First-principles data

According to r2SCAN meta-GGA, an O atom (bonded to 2 In and 2 Ga; 3.00 Å from the defect) at an O vacancy (charge +2; the missing O was bonded to 1 In and 2 Ga; nearest metals In at 2.2 Å, Ga at 2.4 Å, Ga at 3.2 Å, In at 3.7 Å and Ga at 3.8 Å) in In-Ga-Zn oxide (amorphous, 3:2:1 metal atomic ratio) (remark: such values missed their lab check; a learned potential made the glass) has a quadrupole coupling C_Q of ¹⁷O of -3.67 MHz and a field-gradient asymmetry η of 0.07. At the HSE06 on r2SCAN geometries level, an O atom (bonded to 2 In and 1 Zn; 1.86 Å from the defect) at interstitial H (charge +1; as a hydroxyl; nearest metals In at 2.5 Å, In at 2.5 Å, In at 2.7 Å, Zn at 3.0 Å and In at 3.3 Å) in In-Ga-Zn oxide (amorphous, 2:1:2 metal atomic ratio) (remark: such values missed their lab check; a learned potential made the glass) shows a quadrupole coupling C_Q of ¹⁷O of 4.34 MHz. According to r2SCAN meta-GGA, an O atom (of a hydroxyl; neighbours Zn at 1.96 Å (which has 4 O), Zn at 2.02 Å (4 O), Zn at 2.27 Å (4 O); H at 0.990 Å; 0.99 Å from the defect) at interstitial H (charge +1; as a hydroxyl; nearest metals Zn at 2.3 Å, Zn at 2.5 Å, Ga at 2.6 Å, Zn at 2.8 Å and Ga at 2.9 Å) in amorphous gallium zinc oxide with an atomic Ga:Zn ratio of 1:2 (remark: such values missed their lab check; a learned potential made the glass; includes a lasting rearrangement of the glass) has a quadrupole coupling C_Q of ¹⁷O of -4.20 MHz and a field-gradient asymmetry η of 0.22. At the r2SCAN meta-GGA level, an O atom (bonded to 3 In; 3.34 Å from the defect) at interstitial H (charge -1; as H on metal; nearest metals Ga at 1.5 Å, In at 2.3 Å, Ga at 3.2 Å, In at 3.3 Å and Ga at 3.3 Å) in amorphous indium gallium oxide with an atomic In:Ga ratio of 1:1 (remark: such values missed their lab check; a learned potential made the glass; usually not the lowest form at this charge) shows a quadrupole coupling C_Q of ¹⁷O of 5.92 MHz and a field-gradient asymmetry η of 0.44. According to LAK on r2SCAN geometries, an O atom (bonded to 3 Ga; 3.05 Å from the defect) at an O vacancy holding one H (charge -1; as H on metal; the missing O was bonded to 1 In and 2 Ga; nearest metals Ga at 1.7 Å, In at 1.8 Å, Ga at 2.2 Å, Ga at 3.2 Å and Ga at 3.3 Å) in amorphous indium gallium oxide with an atomic In:Ga ratio of 1:5 (remark: such values missed their lab check; a learned potential made the glass; metals trap two of the electrons, and in HSE06 such forms are almost never as stable as charge +1) has a quadrupole coupling C_Q of ¹⁷O of 6.25 MHz. According to LAK on r2SCAN geometries, an O atom (bonded to 3 In and 1 Ga; 3.62 Å from the defect) at interstitial H (charge +1; as a hydroxyl; nearest metals In at 2.4 Å, In at 2.4 Å, In at 2.7 Å, Ga at 2.7 Å and Ga at 2.9 Å) in amorphous indium gallium oxide with an atomic In:Ga ratio of 2:1 (remark: such values missed their lab check; a learned potential made the glass) has a quadrupole coupling C_Q of ¹⁷O of -3.22 MHz. At the LAK on r2SCAN geometries level, an O atom (bonded to 2 Ga and 1 Zn; 2.76 Å from the defect) at an O vacancy holding one H (charge +1; as H on metal; the missing O was bonded to 2 Ga and 1 Zn; nearest metals Ga at 1.6 Å, Zn at 2.6 Å, Ga at 2.7 Å, Ga at 2.9 Å and Ga at 3.1 Å) in In-Ga-Zn oxide (amorphous, 1:2:1 metal atomic ratio) (remark: such values missed their lab check; a learned potential made the glass) shows a quadrupole coupling C_Q of ¹⁷O of 5.37 MHz. According to r2SCAN meta-GGA, an O atom (bonded to 1 Ga and 2 Zn; 3.02 Å from the defect) at an O vacancy (charge +2; the missing O was bonded to 3 Ga and 1 Zn; nearest metals Ga at 2.4 Å, Ga at 2.4 Å, Ga at 2.5 Å, Zn at 2.7 Å and Zn at 3.0 Å) in amorphous gallium zinc oxide with an atomic Ga:Zn ratio of 2:1 (remark: such values missed their lab check; a learned potential made the glass; includes a lasting rearrangement of the glass) has a quadrupole coupling C_Q of ¹⁷O of 5.42 MHz and a field-gradient asymmetry η of 0.39. According to r2SCAN meta-GGA, an O atom (bonded to 4 Zn; 3.47 Å from the defect) at interstitial H (charge -1; as H on metal; nearest metals Zn at 1.6 Å, Zn at 1.7 Å, Zn at 2.9 Å, Zn at 3.2 Å and Zn at 3.2 Å) in amorphous indium zinc oxide with an atomic In:Zn ratio of 1:5 (remark: such values missed their lab check; a learned potential made the glass; usually not the lowest form at this charge; includes a lasting rearrangement of the glass) has a quadrupole coupling C_Q of ¹⁷O of -1.49 MHz and a field-gradient asymmetry η of 0.86. At the r2SCAN with semicore states level, an O atom (bonded to 3 In at 2.07 to 2.21 Å) in a-In₂O₃ (defect-free, quenched sample 6) (remark: such values missed their lab check; a learned potential made the glass) shows a quadrupole coupling C_Q of ¹⁷O of 3.29 MHz. At the r2SCAN meta-GGA level, an O atom (bonded to 1 Ga and 3 Zn; 2.84 Å from the defect) at an O vacancy (charge 0; the missing O was bonded to 2 Ga and 2 Zn; nearest metals Zn at 1.5 Å, Ga at 1.5 Å, Zn at 2.3 Å, Ga at 2.3 Å and Ga at 3.5 Å) in In-Ga-Zn oxide (amorphous, 1:3:2 metal atomic ratio) (remark: such values missed their lab check; a learned potential made the glass) shows a quadrupole coupling C_Q of ¹⁷O of 2.66 MHz and a field-gradient asymmetry η of 0.78. According to LAK on r2SCAN geometries, an O atom (bonded to 3 Ga at 1.85 to 1.89 Å) (the highest in coupling of 4 such) in amorphous Ga-Zn oxide (Ga:Zn = 5:1) (defect-free, quenched sample 8) (remark: such values missed their lab check; a learned potential made the glass) has a quadrupole coupling C_Q of ¹⁷O of 5.34 MHz.